TM gives ScTaGa (P4/nmm) a V/N of 19.1 Å³/atom. PET-OMAD-S (machine-learned potential) predicts that Ti2TaMo3 (Cmmm) has a V/N of 15.7 Å³/atom. DFT (PBEsol) gives GaAsTe2 (R-3m) a V/N of 25.3 Å³/atom. optB86b-vdW gives KAcSnPbSe4 (I-4m2) a V/N of 30.3 Å³/atom.